DFT results

revPBE run on PbSe3V [#221] (remark: not the ground state) finished: calculated band gap = 0.00 eV